Sc₂V₄Zn₃C₃ (C2/c, #15) by DFT-r2SCAN => first-neighbor distance r(V–C) 1.98 angstrom, first-neighbor distance r(Sc–C) 2.30 angstrom, first-neighbor distance r(Zn–Zn) 2.61 angstrom
BaLaCo₄As₄ (P4/mmm, #123) by DFT-r2SCAN => first-neighbor distance r(Co–As) 2.31 angstrom, first-neighbor distance r(La–As) 3.23 angstrom, first-neighbor distance r(Ba–As) 3.44 angstrom